Sc2In3Al2N7 (I4mm, #107) was studied in PET-OMat-S (machine-learned potential), where its mean atomic volume equals 11.5 Å³/atom.